Calculated properties

Crystal	Symmetry	Case	Theory	Remark	Result	measured
(10-10)-oriented Mg2RhSi surface	P6_3/mmc	3.6 Å thick	r2SCAN	-	surface energy per unit area 1.47 J/m^2	-
NbS2F2	P-1	-	rVV10	doubtful	electron effective mass 2.09 m₀	-
Mn2Fe3Pt2Ni3	P4mm	-	r2SCAN+rVV10	not the ground state	calculated bandgap energy 0.00 eV	-
CaMg6In4	P-6m2	neutral Mg vacancy (11-fold site), 33-atom cell, from the pure elements	PET-OMat-S (machine-learned potential)	doubtful: the cells may differ in a second way, such as a distortion that only some of them made, so their differences needn't come from the stated change	ΔE_f 0.80 eV	-
Mg2Ga	R32	-	PBEsol	-	E_f -0.07 eV per atom	Mg2Ga (P-62c): formation enthalpy -27.2 kJ/mol (derived from measured fusion and liquid mixing enthalpies, fusion and mixing calorimetry)
(001)-oriented SrMg2Rh surface	Cmcm	4.0 Å thick	SOGGA	-	DOS near E_F (about ±0.2 eV) 0.482 states/eV per atom	-
(110)-oriented ScZrZn2 surface	P4/mmm	9.2 Å thick	PBEsol	-	DOS near E_F (about ±0.2 eV) 0.916 states/eV per atom	-
MoReSn2S8	P1	-	r2SCAN+rVV10	-	DOS near E_F (about ±0.4 eV) 0.279 states/eV per atom	-